- the reaction SiH3CH3* → CH3* + SiH3* on Ni/Si-terminated NiSi(111) precovered with 0.6 iPr-dad per nm², 1.54 nm² cell, iPr-dad: 1,4-diisopropyl-1,4-diazabutadiene: harmonic transition-state theory on rev-vdW-DF2 (remark: this method missed its lab check on clean surfaces' barriers; a lower path, on which other bonds change too, may exist) lg(k_rev/s⁻¹) at 300 °C, site-normalised, unit coverages -13.1, log10 of the reactive sticking probability at 300 °C, assuming no blocking by the layer -14.9
- aminated m-HfO2(001) with 3.8 bridging NH2/nm² and 3.8 bridging OH/nm², surface N atom (bonded to 2 H and Hf, and to C of the adsorbate; 0.7 Å above the adsorbate-free surface's top heavy atom) beside intact adsorbed hexafluoroacetylacetone (enol), surface concentration Γ = 0.95 nm⁻²: HSE06 ΔSCF on r2SCAN+rVV10 geometries (remark: its lab check passed, but had no case like this; the surface is metastable, as it has a lower form; at best metastable, as a reacted form is lower; a bond of the surface opens) N 1s BE (vs. E_vac of the adsorbate-free surface, one-point calibration to experiment) 404.34 eV
- AlMe2(OiPr) adsorbed on fluorinated rutile SnO2(110), with 4.7 terminal F and 4.7 bridging F per nm², adsorbed without dissociation, 0.78/nm²: RPBE-D3//r2SCAN+rVV10 (remark: not checked against measurements; the gap nearly closes, so it's sensitive to the cell and method; depends on the slab's thickness; counts from the monomer, though the vapour can be largely dimers; at best metastable, as a reacted form is lower in r2SCAN+rVV10) adsorbate binding energy Eb (more negative = stronger binding) -1.34 eV
- the aqueous cleavage of the Si-N bond of Si(NH2)2-NH in the ring Si(NH2)2NH(SiH2NH)3 (a cluster model of silicon nitride) by HF2⁻, 3 further explicit waters, etchant at 1 mol/L, associative path: ωB97M-V/SMD//B3LYP-D4 (remark: this method missed its lab check; probably overstates the barrier, as another protonated group would leave first; ωB97M-V's Si-N barriers are far below those from measured etch rates) ΔE‡_elec(gas) contribution to ΔG‡ (25 °C) 84.4 kJ mol⁻¹, ΔΔG‡_solv (continuum model, 25 °C) -7.9 kJ mol⁻¹, zero-point correction to the Gibbs free energy barrier at 25 °C -13.0 kJ mol⁻¹, thermal correction to ΔH‡ at 25 °C (ZPE not included) -2.6 kJ mol⁻¹, contribution of the entropy of activation to ΔG‡ at 25 °C (−TΔS‡) 3.4 kJ mol⁻¹
- the reaction Pt(MeCp)(CH3)3* → Pt(cyclo[C(CH2)CHCHCHCH])(CH3)3* + H* on Pt(111): harmonic transition-state theory on RPBE//rev-vdW-DF2 (remark: the reactant is unbound in this method, so this means little) log10 of the forward rate coefficient in s⁻¹ at 200 °C 4.1, log10 of the forward rate coefficient in s⁻¹ at 300 °C 5.7, log10 of the forward rate coefficient in s⁻¹ at 400 °C 6.9
- amorphous oxide with a metal composition of In:Ga:Zn = 1:4:1, Ga atom (bonded to 5 O at 1.89 to 2.06 Å), non-defective cell, melt-quench realization 3: HSE06 on r2SCAN geometries (remark: such values missed their lab check; a learned potential made the glass; the sign means little, as η is near 1) ⁷¹Ga QCC (C_Q) -13.2 MHz
- a parallel bilayer of CdBr2 in AbC AbC stacking, sites lettered from the bottom, anions in capitals: optB86b-vdW (remark: not checked against measurements) computed bandgap 2.96 eV
- ordered AlSb0.5As0.5 (P-4m2), point defect Ta_{Al}, ordered alloy: HSE emission bandwidth at 300 K for electron capture by a center of charge +1 0.20 eV
- GaN, (Cd_{Ga} + V_{Ga}) complex, spin state with total moment 2 μB for defect charge 0 and 3 μB for defect charge -1, metastable form of the defect at charge 0: r²SCAN (remark: the same atoms are lower as another defect; may be a broken-symmetry spin state; the spin is unsure; this method missed its lab check) (0/-1) charge transition level above the VBM 0.45 eV, (0/-1) charge transition level below the CBM 1.91 eV
- the reaction AlH3(N(CH3)3)* → AlH3* + N(CH3)3* on Al-terminated θ-CuAl2(001) precovered with 6.2 I per nm², 1.46 nm² cell: harmonic transition-state theory on RPBE//rev-vdW-DF2 (remark: the layer rearranges into a higher form than its reference, and a lower one may exist; the surface itself rearranges; no saddle, and the path may rise further; may be too fast, as any rise to the separated fragments isn't counted; the reactant is unbound in this method, so this means little) log10 of the forward rate coefficient in s⁻¹ at 200 °C 9.7, log10 of the forward rate coefficient in s⁻¹ at 300 °C 10.4, log10 of the forward rate coefficient in s⁻¹ at 400 °C 11.0
- zinc blende Si0.5Ge0.5 (F-43m), point defect Fe_{Si}, ordered alloy phase, nearly tetrahedral (~Td) spin-5/2 center, charge state -1: DD-PBE0 on HSE06 geometries (remark: the ground state is unsure) combined contribution of all iron atoms to the net spin magnetisation 3.64 electrons, combined contribution of all germanium atoms to the net spin magnetisation 0.79 electrons, combined contribution of all silicon atoms to the net spin magnetisation 0.57 electrons
- non-crystalline MgAl2O4, reaction Al-O + HF → Al-F + H-O of one molecule with one Al-O bond, attack on Al with 4 O ligands, at one bond of length 1.76 Å selected for a low TS, leaving O attached to 2 Al and 1 Mg at 109° and 151° relative to the bond: r2SCAN+rVV10 (remark: a learned potential made the glass; the attacked bond doesn't fully break) computed Γ-point band gap of the product supercell 4.21 eV